Computed values

When SiN0.429 glass (density 2.607 g/cm³) is calculated with r²SCAN+rVV10 (remark: a learned potential made the glass; this method failed its lab check; its conductivities tend to be low), the Allen–Feldman κ at 600 K is 0.981 W/m-K.
We ran r²SCAN+rVV10 on In15.3Si8.9Ga8.2Sn4.8O62.8 glass (remark: a learned potential made the glass; this method failed its lab check; its conductivities tend to be low) and found that its Allen–Feldman κ at 600 K is 0.746 W/m-K.
When amorphous Al69Hf31 oxynitride with 20% N is calculated with r²SCAN+rVV10 (remark: a learned potential made the glass; this method failed its lab check; its conductivities tend to be low), the Allen–Feldman κ at 600 K is 1.22 W/m-K.
When IGTO glass (Sn:In:Ga = 44:39:17) is calculated with r²SCAN+rVV10 (remark: a learned potential made the glass; this method failed its lab check; its conductivities tend to be low), the Allen–Feldman κ at 100 K is 0.431 W/m-K, the Allen–Feldman κ at 150 K is 0.569 W/m-K, the Allen–Feldman κ at 200 K is 0.664 W/m-K, the Allen–Feldman κ at 250 K is 0.731 W/m-K, the Allen–Feldman κ at 400 K is 0.835 W/m-K and the Allen–Feldman κ at 500 K is 0.867 W/m-K.
We ran r²SCAN+rVV10 on Si35.3Ba5.3O26.8N32.7 glass (remark: a learned potential made the glass; this method failed its lab check; its conductivities tend to be low) and found that its Allen–Feldman κ at 600 K is 1.13 W/m-K.
We ran r²SCAN+rVV10 on amorphous Sn64W20Al16 oxide (remark: a learned potential made the glass; this method failed its lab check; its conductivities tend to be low) and found that its Allen–Feldman κ at 100 K is 0.372 W/m-K, its Allen–Feldman κ at 150 K is 0.493 W/m-K, its Allen–Feldman κ at 200 K is 0.578 W/m-K, its Allen–Feldman κ at 250 K is 0.639 W/m-K, its Allen–Feldman κ at 400 K is 0.740 W/m-K and its Allen–Feldman κ at 500 K is 0.773 W/m-K.
When Ti16.3La6.9Al6.2Nb5.2O65.3 glass is calculated with r²SCAN+rVV10 (remark: a learned potential made the glass; this method failed its lab check; its conductivities tend to be low), the Allen–Feldman κ at 600 K is 1.07 W/m-K.
We ran r²SCAN+rVV10 on tin-germanium-antimony-tellurium glass (12 at.% Sn, 30 at.% Ge, 19 at.% Sb and 39 at.% Te) (remark: a learned potential made the glass; this method failed its lab check; its conductivities tend to be low) and found that its Allen–Feldman κ at 100 K is 0.153 W/m-K, its Allen–Feldman κ at 150 K is 0.159 W/m-K, its Allen–Feldman κ at 200 K is 0.161 W/m-K, its Allen–Feldman κ at 250 K is 0.163 W/m-K, its Allen–Feldman κ at 400 K is 0.164 W/m-K and its Allen–Feldman κ at 500 K is 0.164 W/m-K.
When amorphous Si51B37P12 oxide is calculated with r²SCAN+rVV10 (remark: a learned potential made the glass; this method failed its lab check; its conductivities tend to be low), the Allen–Feldman κ at 600 K is 0.955 W/m-K.
When Ta12.9Hf8.5Zr8.5Al1.6O68.6 glass is calculated with r²SCAN+rVV10 (remark: a learned potential made the glass; this method failed its lab check; its conductivities tend to be low), the Allen–Feldman κ at 100 K is 0.405 W/m-K, the Allen–Feldman κ at 150 K is 0.563 W/m-K, the Allen–Feldman κ at 200 K is 0.681 W/m-K, the Allen–Feldman κ at 250 K is 0.768 W/m-K, the Allen–Feldman κ at 400 K is 0.914 W/m-K and the Allen–Feldman κ at 500 K is 0.961 W/m-K.
When amorphous Si69Al17Ca14 oxide is calculated with r²SCAN+rVV10 (remark: a learned potential made the glass; this method failed its lab check; its conductivities tend to be low), the Allen–Feldman κ at 100 K is 0.484 W/m-K, the Allen–Feldman κ at 150 K is 0.666 W/m-K, the Allen–Feldman κ at 200 K is 0.792 W/m-K, the Allen–Feldman κ at 250 K is 0.882 W/m-K, the Allen–Feldman κ at 400 K is 1.04 W/m-K and the Allen–Feldman κ at 500 K is 1.10 W/m-K.
When Hf12.9Sc9.3Zr8.2Al5.4O64.2 glass is calculated with r²SCAN+rVV10 (remark: a learned potential made the glass; this method failed its lab check; its conductivities tend to be low), the Allen–Feldman κ at 100 K is 0.436 W/m-K, the Allen–Feldman κ at 150 K is 0.635 W/m-K, the Allen–Feldman κ at 200 K is 0.784 W/m-K, the Allen–Feldman κ at 250 K is 0.891 W/m-K, the Allen–Feldman κ at 400 K is 1.06 W/m-K and the Allen–Feldman κ at 500 K is 1.11 W/m-K.
When amorphous Ga67In18Zn9Al6 oxide is calculated with r²SCAN+rVV10 (remark: a learned potential made the glass; this method failed its lab check; its conductivities tend to be low), the Allen–Feldman κ at 600 K is 0.948 W/m-K.
When amorphous Nb53Ta47 oxide is calculated with r²SCAN+rVV10 (remark: a learned potential made the glass; the cells have voids; this method failed its lab check; its conductivities tend to be low), the Allen–Feldman κ at 100 K is 0.355 W/m-K, the Allen–Feldman κ at 150 K is 0.475 W/m-K, the Allen–Feldman κ at 200 K is 0.559 W/m-K, the Allen–Feldman κ at 250 K is 0.620 W/m-K, the Allen–Feldman κ at 400 K is 0.723 W/m-K and the Allen–Feldman κ at 500 K is 0.757 W/m-K.
We ran r²SCAN+rVV10 on In21.2Si9.5Sn4.2Zn3O62.1 glass (remark: a learned potential made the glass; this method failed its lab check; its conductivities tend to be low) and found that its Allen–Feldman κ at 100 K is 0.385 W/m-K, its Allen–Feldman κ at 150 K is 0.493 W/m-K, its Allen–Feldman κ at 200 K is 0.564 W/m-K, its Allen–Feldman κ at 250 K is 0.613 W/m-K, its Allen–Feldman κ at 400 K is 0.689 W/m-K and its Allen–Feldman κ at 500 K is 0.713 W/m-K.
We ran r²SCAN+rVV10 on antimony-selenium glass (36 at.% Sb and 64 at.% Se) (remark: a learned potential made the glass; this method failed its lab check; its conductivities tend to be low) and found that its Allen–Feldman κ at 600 K is 0.168 W/m-K.